DFT results

At the r2SCAN level, Ca2PtH4 [I4/mmm] shows an average volume per atom of 12.2 A^3/atom.
At the r2SCAN+U+rVV10 level, Mn₄F₁₁ [P1, #1] shows an average volume per atom of 13.1 A^3/atom.
At the r2SCAN level, half-Heusler LuPdBi [F-43m] shows an average volume per atom of 24.0 A^3/atom.
At the r2SCAN+rVV10 level, NiCoTa₂Te₂ [R3m, #160] shows an average volume per atom of 21.4 A^3/atom.